Simulation summary

DFT (PBEsol) gives the band of the rock of NH2 bonded to Si (the lower in wavenumber of 2 such; one mode per cell) at the reacting site after the step N-MoF5* + N2H4 → N-MoF4(NHNH2)* + HF (earlier: MoF6 binds at N-H and loses F as HF; one surface proton had also moved) on (0001) face of beta-Si3N4 carrying 6.0 NH2 sites and 6.0 NH sites per nm² (in-plane cell area of 1.5 nm²) (remark: not checked against measurements; the product may have lower forms; less sure, as it couples to atoms that were held; rough, from few k-points) an IIR per cell (in-plane, x + y) of 78 km/mol.

rev-vdW-DF2 predicts that the band of the bend of SiH bonded to three Si (4 modes per cell) at the reacting site before the step Si2H5* → SiH* + SiH4(g) (at two bonded surface atoms (Si-Si2H5 and Si-H)) on (110)-oriented silicon with hydrogen surface termination outside the reaction site (in-plane cell area of 1.3 nm²) (remark: not checked against measurements) has an IIR per cell (E ⊥ surface) of 2.6 km/mol.

DFT (PBEsol) predicts that the band of the Si-O stretch of OH bonded to Si (mixed with the motion of the slab's own bonds; 2 modes per cell) at the reacting site after the step O-H* + HfBr4 → O-HfBr3* + HBr on Q³ α-cristobalite SiO2(101) surface (4.9 SiOH nm⁻²) (in-plane cell area of 1.6 nm²) (remark: not checked against measurements; the product may have lower forms) has an IIR per cell (E ⊥ surface) of 38 km/mol.

r²SCAN+rVV10 gives the band of the skeletal bend at C bonded to C and three F (mixed with the skeletal bend at C bonded to C and two O; the highest in wavenumber of 4 such; one mode per cell) at the reacting site after the step OH* + CF3COOH → O2CCF3* + H2O on hydroxylated m-HfO2(-111) with 2.3 terminal and 2.3 bridging OH groups per nm² (in-plane cell area of 1.3 nm²) (remark: not checked against measurements; the product may have lower forms) an IIR per cell (E ⊥ surface) of 33 km/mol.